Task: estimate the a collision-limit estimate on PBE0-D3(BJ) result for the gas-phase reaction GeCl3(dmp) → GeCl3 + dmp (dmp: 3-dimethylaminopropyl) (remark: not checked against measurements).
Answer: log10 of an upper bound on the high-pressure rate constant in s⁻¹ (200 °C) -14.1, log10 of an upper bound on the high-pressure rate constant in s⁻¹ (300 °C) -7.9 and log10 of an upper bound on the high-pressure rate constant in s⁻¹ (400 °C) -3.6

Q: What does r2SCAN ΔSCF on r2SCAN+rVV10 geometries give for a Cl atom (in Cl4Mo; bonded to Mo, and to Ti of the surface; one of 4 alike) of the adsorbed product of the step MoCl5 → MoCl4* + Cl* on clean (100) surface of TiN (coverage 0.86 per nm²) (remark: not checked against measurements; the product may have lower forms)?
A: The core-level Cl 2p3/2 binding-energy shift (relative to Cl bonded to H in gaseous HCl, after adding the adsorbate-free surface's work function) is -5.68 eV, the initial-state part of the Cl 2p3/2 shift (relative to Cl bonded to H in gaseous HCl, after adding the adsorbate-free surface's work function) is -1.77 eV and the final-state (screening) part of the Cl 2p3/2 shift (relative to Cl bonded to H in gaseous HCl, after adding the adsorbate-free surface's work function) is -3.91 eV.